| Crystal | System | Theory | Remark | Result |
|---|---|---|---|---|
| H-covered Si(100)-p(2×1) with all dimers doubly occupied (one H per dimer Si) | O atom (in COS; bonded to C) of reacted COS (inserted into a surface Si-Si bond), surface coverage 0.85 nm⁻² | r²SCAN on r²SCAN+rVV10 geometries | other products may be lower; less sure, as electrons probably drifted into a level that the hole pulls down | Q_Bader of O (final state, incl. core-hole charge) -0.69 e; screening electrons gained by the adsorbate with the core hole (Bader count, which overstates charge transfer) 0.48 |
| low quartz (silicon dioxide) | Al_Si-As_Si complex, net charge 0 e | r2SCAN | - | Bader charge on a single O atom at 0.7 Å from the defect centre -1.25 e; O QTAIM charge (single atom, 2.3 Å from the defect centre, lower-valued of 2 site types there) -1.61 e; O QTAIM charge (single atom, 2.3 Å from the defect centre, higher-valued of 2 site types there) -1.34 e; O QTAIM charge (single atom, 2.7 Å from the defect centre, lower-valued of 2 site types there) -1.61 e; O QTAIM charge (single atom, 2.7 Å from the defect centre, higher-valued of 2 site types there) -1.34 e; Bader charge on a single O atom at 2.8 Å from the defect centre -1.61 e |